DFT results

r2SCAN meta-GGA gives orthorhombic Pb2TlNbO6 (space group Amm2) (remark: doubtful: it includes the strain energy of another functional's geometry) a formation energy of -1.71 eV per atom. DFT (PBE) gives Co3Au3PdZn (space group P4mm) a magnetic moment of 0.69 μB per atom. DFT (PBE) predicts that triclinic SnCdZn2O4 (space group P1) (remark: doubtful) has an electron effective mass of 0.64 electron masses. PET-OMat-S (machine-learned potential) gives hexagonal InGa2Sb3 (space group P63mc) a bulk modulus of 40 GPa.